## Al₂TeSe, two-dimensional (2D) nanosheet
DFT (r2SCAN) results
nearest-neighbor distance averaged over all atoms: 2.553 Å
vertical height h between the lowest and highest atoms: 4.967 Å
a: 3.929 Å
mean Al-site bond distance (CN = 4): 2.569 Å

## orthorhombic NaHg₂GaS₄ (#40)
PET-OMat-S (machine-learned potential) results
aggregate shear-wave velocity V_S: 1.547 km/s
Debye temperature (elastic): 176.6 K

## monoclinic Sc₂Bi₂Sb₂Te₉ (#8)
PET-MAD-S 1.6+D3(BJ) (machine-learned potential) results
E_f: -0.6 eV/atom

## triclinic C₅₁H₃₃Cl₃O₄S₄ (#1), 2 GPa
GW (G0W0@PBEsol) results
calculated minimum direct band gap: 4.366 eV